Calculated properties

r2SCAN predicts that Cu2Al2STe3 (C2) has a lattice constant a of 12.92 Å, a lattice constant b of 5.853 Å and a lattice constant c of 5.862 Å.
r2SCAN gives gold substituting for iridium (AuIr) in Zr5Ir3 (P63/mcm) (8.33% Au doping) a lattice constant a of 8.078 Å, a lattice constant c of 5.499 Å, a mean distance from the doped site to its 11 nearest neighbours of 2.983 Å and a change in volume per atom of 0.669 %.
r2SCAN gives Hf4GePN2 (P-6m2) a lattice constant a of 3.319 Å, a lattice constant c of 12.50 Å, a density of 11.78 g/cm³, a mean distance to the nearest neighbour of 2.378 Å and a shortest distance between two atoms of 2.262 Å.
r2SCAN predicts that hafnium substituting for zinc (HfZn) in kesterite-type Cu2ZnSnS4 (1/5 substitution) has a lattice constant a of 5.434 Å, a lattice constant c of 11.00 Å, a mean distance from the doped site to its 4 nearest neighbours of 2.407 Å and a change in volume per atom of 2.371 %.